antiperovskite Ca3PbO(111) slab, terminated by half a plane of O, with Ca3Pb beneath
functional: r2SCAN
outer atoms move out from slab middle (O): -0.41 Å

TiCr2AlC2 (chromium titanium aluminum carbide) (space group P6_3/mmc), (10-10) surface plane, terminated by 0.5 Al (out of TiAl), with Cr (out of CrC), C (out of CrC), TiAl0.5 (out of TiAl) and CrC beneath
functional: r2SCAN
outer atoms move out from slab middle (Al): -0.29 Å

Ca2ScHfBi4 (space group P2/m), (001) surface, ending in half a plane of Ca over 2 Bi
functional: r2SCAN+rVV10
outer atoms move out from slab middle (Ca): -0.52 Å

Pd5Se(21-1) slab (space group C2/m), Pd-terminated, with Pd3Se beneath
functional: r2SCAN
outer atoms move out from slab middle (Pd): -0.07 Å